Within HSE06, a Fe dopant on a Ga site adjacent to a P dopant on a N site in alpha-gallium nitride (charge +1, spin 2, about C3v symmetry, nucleus: Ga with 4 N at 1.92 to 1.98 Å, 2.91 Å from the atom with the most spin, mean of 3 alike) (remark: may be spin-contaminated; the isotropic part lacks core polarization) is found to have an isotropic ⁶⁹Ga hyperfine coupling a of 7.07 MHz and an axial ⁶⁹Ga hyperfine coupling b (A∥ = a + 2b) of 0.81 MHz.

a near-interfacial V_Si center in a Si3N4-on-Si(111) stack (0.7 Å into the Si from interface 1, at a site bonded to 1 N + 3 Si) was studied in TASK (remark: one site in one model; a nearby site is lower; a lower state of another sort isn't counted; the defect moves or rebonds away from this site; includes a wider rearrangement of the stack; the same calculation in HSE06 missed its lab check), where its effective correlation energy U (charge +1) equals 0.02 eV and its effective correlation energy U (charge 0) equals 0.55 eV.